Simulation summary

Q: What does rSCAN give for Ni2In (P-3m1) (remark: doubtful: it includes the strain energy of another functional's geometry)?
A: The energy relative to the P63/mmc structure is -27.77 meV/atom.

Task: estimate the vdW-DF-C09 result for ZnTe (P63/mmc) (started as NiAs type) (remark: doubtful: it includes the strain energy of another functional's geometry).
Answer: energy relative to the P63/mmc structure -47.65 meV/atom

Q: What does DFT-LDA give for wurtzite HgSe?
A: The energy relative to the P63/mmc structure is -103.8 meV/atom.

Q: What does DFT-LDA give for Cr1 N1 (P-6m2, #187) (remark: doubtful: it includes the strain energy of another functional's geometry)?
A: The energy relative to the P63/mmc structure is -0.13 meV/atom.

Q: What does DFT-LDA give for HfN (F-43m) (remark: doubtful: it includes the strain energy of another functional's geometry)?
A: The energy relative to the P63/mmc structure is 360.6 meV/atom.

Q: What does HSE give for N2 Te1 Zr2 (Immm, #71) (remark: doubtful: it includes the strain energy of another functional's geometry)?
A: The energy relative to the P63/mmc structure is 22.89 meV/atom.

Q: What does CHGNet 0.3.0 (machine-learned potential) give for N (P42/mnm, #136) (remark: doubtful: it includes the strain energy of another functional's geometry)?
A: The energy relative to the P63/mmc structure is 4.48 meV/atom.